First-principles data

α-cristobalite SiO2(101) with 4.9 single silanols per nm², reaction Zr-O-H* + InMe3 → Zr-O-InMe2* + CH4 (next cycle's ligand exchange; following O-H* + ZrCl4 → O-ZrCl3* + HCl and then O-ZrCl3* + H2O → O-ZrCl2(OH)* + HCl and then O-ZrCl2(OH)* + H2O → O-ZrCl(OH)2* + HCl and then O-ZrCl(OH)2* + H2O → O-Zr(OH)3* + HCl; the grafted Zr is bonded to one O and one OH of the surface), 1.63 nm² cell by r2SCAN+rVV10 (remark: other bonds change too) -> ε_HOMO of the product slab relative to the vacuum level after removal of any volatile product -6.41 eV, vacuum-referenced LUMO level of the slab after the step and desorption of any gaseous product -1.35 eV, change in outward dipole moment per cell from the pre-reaction to the post-reaction surface (any gaseous product removed) 0.08 e Å